Simulation summary

| Compound | Case | Method | Remark | Gibbs energy barrier at 25 °C (largest rise from the reactants or any minimum reached first) [kJ/mol] |
|---|---|---|---|---|
| the aqueous cleavage of the Si-N bond of SiF3-NHSiH3 (a cluster model of silicon nitride) by H3PO4 | 2 further explicit waters, etchant at 1 mol/L, an alternative to the lowest path found, associative path | ωB97M-V/SMD//B3LYP-D4 | this method missed its lab check; ωB97M-V's Si-N barriers are far below those from measured etch rates | 48.1 |